Simulation summary

PBEsol run on AsPSnZn (11-20) (space group R3m), d_slab = 8.3 Å (remark: doubtful: it includes the strain energy of another functional's geometry) finished: surface energy = 0.63 J/m²
PBE run on CNbTaTe (100) (space group Imm2), d_slab = 4.8 Å finished: surface energy = 1.06 J/m²
LDA run on AlBN2 (11-20) (space group P3m1), d_slab = 8.6 Å (remark: doubtful: it includes the strain energy of another functional's geometry) finished: surface energy = 1.23 J/m²
PBEsol run on Ta-W-Ru compound Ta2WRu (space group P4/mmm), (110) surface, d_slab = 11.2 Å finished: surface energy = 3.08 J/m²
PBEsol run on CN3NbTi3 (11-20) (space group R3m), d_slab = 4.5 Å finished: surface energy = 3.19 J/m²
MACE-MPA-0 (machine-learned potential) run on cubic NSc (001), d_slab = 4.5 Å finished: surface energy = 1.14 J/m²
revPBE run on body-centered cubic Mo (110), d_slab = 4.5 Å (remark: doubtful: it includes the strain energy of another functional's geometry) finished: surface energy = 2.59 J/m² [experiment: Mo (bcc, Im-3m): mean surface energy 2.2 J/m²]
PBE run on D019 MgCd3 (space group P63/mmc), (0001) surface, 12.6 Å film finished: surface energy = 0.34 J/m²
PBE+D4 run on LiH (space group Fm-3m), (110) surface, 12.6 Å film finished: surface energy = 0.92 J/m²
LDA run on B2 NiAl (space group Pm-3m), (110) surface, 4.1 Å film (remark: doubtful: it includes the strain energy of another functional's geometry) finished: surface energy = 2.09 J/m²
PET-MAD-S 1.6 (machine-learned potential) run on Ta2W2Mo (space group Fmm2), (010) surface, 9.1 Å film finished: surface energy = 2.99 J/m²
LDA run on indium aluminum phosphide InAlP2 (space group R3m), (11-20) surface, d_slab = 8.0 Å finished: surface energy = 0.86 J/m²
PBE run on CO2 (0001) (space group P3_121), d_slab = 6.1 Å finished: surface energy = -1.08 J/m²
PBEsol run on AlInPSb (11-20) (space group R3m), d_slab = 4.2 Å finished: surface energy = 0.39 J/m²
PET-OMAD-S+D3(BJ) (machine-learned potential) run on silver copper sulfide AgCuS (space group Cmcm), (010) surface, d_slab = 13.5 Å finished: surface energy = 0.87 J/m²
PBE run on PtPdCu2 (space group C2/m), (010) surface, 5.5 Å film finished: surface energy = 1.70 J/m²
optB88-vdW run on Au-Tl compound AuTl2 (space group I4/mcm), (101) surface, d_slab = 9.1 Å (remark: doubtful: it includes the strain energy of another functional's geometry) finished: surface energy = 0.52 J/m²
optB88-vdW run on lithium lanthanum ruthenium oxide LiLa2RuO6 (space group P2_1/c), (010) surface, d_slab = 11.6 Å (remark: not the ground state; doubtful: it includes the strain energy of another functional's geometry) finished: surface energy = 1.48 J/m²
PET-OMat-S (machine-learned potential) run on Ga2AlPAs2 (space group Imm2), (010) surface, 18.0 Å film finished: surface energy = 0.56 J/m²
PBE run on magnesium cadmium oxide Mg2CdO3 (space group Immm), (010) surface, d_slab = 4.5 Å finished: surface energy = 0.62 J/m²
r²SCAN run on Mn-Fe-Co compound Mn2Fe2Co (space group C2/m), (100) surface, d_slab = 11.5 Å (remark: doubtful: it includes the strain energy of another functional's geometry) finished: surface energy = 1.89 J/m²
PBEsol run on Os-Ru-Al compound OsRuAl4 (space group C2/m), (110) surface, d_slab = 11.8 Å finished: surface energy = 2.54 J/m²
MACE-MPA-0 (machine-learned potential) run on zinc-blende AlP (space group F-43m), (110) surface, 9.7 Å film finished: surface energy = 0.86 J/m²
PBEsol run on CGeSi2 (11-20) (space group P3m1), d_slab = 10.3 Å finished: surface energy = 0.24 J/m²
PBE run on 2H-AsGa (10-10), d_slab = 17.5 Å finished: surface energy = 0.48 J/m² [experiment: AsGa (F-43m): surface energy 0.87 J/m² ((110) face, fracture energy, fracture experiments)]
LDA run on nickel sulfide NiS (space group P4_2/mmc), (101) surface, d_slab = 14.2 Å (remark: doubtful: it includes the strain energy of another functional's geometry) finished: surface energy = 0.71 J/m²
rigid-ion Morse (force field) run on NiO (space group P42/mmc), (101) surface, 7.3 Å film finished: surface energy = 0.90 J/m²
EAM (force field) run on Ni-Ag compound NiAg3 (space group Pm-3m), (111) surface, d_slab = 4.6 Å finished: surface energy = 1.01 J/m²
PBEsol run on CHf2N (010) (space group Pmmn), d_slab = 9.2 Å (remark: doubtful: it includes the strain energy of another functional's geometry) finished: surface energy = 1.83 J/m²
PBE run on orthorhombic Cu2GeSe3 (100) (space group Imm2), d_slab = 4.0 Å finished: surface energy = 0.23 J/m²
PBEsol run on tetragonal zircon BiO4V (110) (space group I4_1/amd), d_slab = 10.3 Å finished: surface energy = 0.53 J/m²
PBEsol+D3 run on cubic InP (110) (space group F-43m), d_slab = 4.2 Å (remark: doubtful: it includes the strain energy of another functional's geometry) finished: surface energy = 0.69 J/m² [experiment: surface energy 0.86 J/m² (single crystal, (110) face, indentation bend fracture)]